crystal, system, functional, remark, smallest pseudocubic lattice constant [Å], middle pseudocubic lattice parameter [Å], largest pseudocubic lattice parameter [Å]
non-ferroelectric orthorhombic Hf0.5Zr0.5O2 with Pbcn symmetry, "film constrained in plane to the (011) net of the polar phase, biaxially strained by +2%, own lowest-energy orientation, alloy modeled by one Hf16Zr16O64 SQS", r²SCAN, not checked against measurements, 4.862, 5.372, 5.644
antipolar orthorhombic (Pbca) Hf0.5Zr0.5O2 with Cr on 18.8% of the cation sites and compensating vacancies on 4.69% of the O sites, "stress-free, one quasi-random Hf13Zr13Cr6O61 cell", LDA, not checked against measurements, 4.932, 4.989, 5.125
tetragonal (P42/nmc) HfO2 with Ca on 6.25% of the cation sites and Ta on 12.5% of the cation sites, "stress-free, one quasi-random Hf26Ta4Ca2O64 cell", r²SCAN, "not checked against measurements; the tetragonal cell is distorted, and is tetragonal only on average", 5.067, 5.091, 5.300
"germanium and tin co-doped ZrO2, antipolar orthorhombic phase (Pbca), at 6.25% and 6.25% of cation sites, respectively", "stress-free, Zr28Ge2Sn2O64 SQS supercell, one configuration", r²SCAN, not checked against measurements, 5.035, 5.080, 5.235
"m-phase (P21/c) ZrO2 containing 12.5 at.% Al on a cation basis and compensating V_O on 3.12% of the O sites, with Al successively filling adjacent cation planes parallel to (001) of the polar phase", fully relaxed Zr28Al4O62 supercell, r²SCAN, not checked against measurements; the monoclinic phase is strongly distorted, 5.111, 5.154, 5.349
polar orthorhombic (Pca21) ZrO2 with N on 3.12% of the anion sites and compensating vacancies on 1.56% of the O sites, "coherent with the polar phase's (111) plane at +2% biaxial strain, in its own energetically preferred orientation, Zr32O61N2 simulation cell", LDA, not checked against measurements, 5.065, 5.073, 5.249
Hf0.5Zr0.5O2 with the monoclinic P21/c structure and dual cation substitution by Al (6.25%) and P (6.25%), "stress-free, Hf14Zr14Al2P2O64 SQS supercell, one configuration", r2SCAN+rVV10, not checked against measurements; a more distorted form of the stress-free monoclinic phase is lower, 5.121, 5.154, 5.324
O-deficient orthorhombic Pca2_1 HfO2 with uncompensated vacancies on 3.12% of the O sites, "coherent with the polar phase's (111) plane at +2% biaxial strain, in its own energetically preferred orientation, Hf32O62 simulation cell", r2SCAN+rVV10, not checked against measurements, 5.058, 5.059, 5.278
antipolar Pbca phase of Hf0.5Zr0.5O2 with Ca substituted on 6.25% of the cation sites and 3.12% of the O sites vacant for charge compensation, "film constrained in plane to the (111) net of the polar phase, biaxially strained by +2%, own lowest-energy orientation, alloy modeled by one Hf15Zr15Ca2O62 SQS", r2SCAN+rVV10, not checked against measurements, 5.066, 5.142, 5.297
antipolar Pbca phase of Hf0.5Zr0.5O2 with Ba substituted on 3.12% of the cation sites and 1.56% of the O sites vacant for charge compensation, "film constrained in plane to the (001) net of the polar phase, biaxially strained by 0%, own lowest-energy orientation, alloy modeled by one Zr16Hf15BaO63 SQS", LDA, not checked against measurements, 4.999, 5.036, 5.217
monoclinic (P21/c) HfO2 with S on 3.12% of the anion sites, "stress-free, Hf32O62S2 cell", HSE06, not checked against measurements, 5.144, 5.237, 5.257
antipolar Pbca phase of ZrO2 with Tm substituted on 18.8% of the cation sites and 4.69% of the O sites vacant for charge compensation, "stress-free, Zr26Tm6O61 SQS supercell, one configuration", LDA, not checked against measurements; a more distorted form of the stress-free antipolar phase is lower, 5.080, 5.082, 5.166
HfO2 with the monoclinic P21/c structure and dual cation substitution by Al (12.5%) and Mo (6.25%), "stress-free, Hf26Al4Mo2O64 SQS supercell, one configuration", HSE06, not checked against measurements, 5.074, 5.087, 5.314
"tetragonal P42/nmc ZrO2 with Ga and V substituting 3.12% and 3.12% of the cations, respectively", "stress-free, Zr30GaVO64 SQS supercell, one configuration", PBEsol, not checked against measurements, 5.061, 5.068, 5.178
La-doped polar orthorhombic HfO2 (Pca2₁) with La on 6.25% of cation sites and charge-compensating vacancies on 1.56% of O sites, "film constrained in plane to the (111) net of the polar phase, biaxially strained by -3%, own lowest-energy orientation, alloy modeled by one Hf30La2O63 SQS", r²SCAN, not checked against measurements, 5.030, 5.074, 5.218
"tetragonal P42/nmc HfO2 with Sr and W substituting 3.12% and 3.12% of the cations, respectively", "stress-free, Hf30SrWO64 SQS supercell, one configuration", r2SCAN+rVV10, "not checked against measurements; the tetragonal cell is distorted, and is tetragonal only on average", 5.070, 5.081, 5.190